| Crystal | Space group | Case | Functional | Remark | Result |
|---|---|---|---|---|---|
| PbMnAg$_2$Se$_4$ | I$\bar{4}$2m, #121 | - | DFT-LDA | doubtful: it includes the strain energy of another functional's geometry | formation energy -0.06 eV/atom |
| InVF$_3$ | Pm$\bar{3}$m, #221 | -3% biaxial strain in the (111) plane | rMS-RPBEl | - | maximum local spin moment 2.672 μ_B; strain-induced change in total energy 6.148 meV per atom; ⟨σ$_∥$⟩ (tension positive) -2.052 GPa |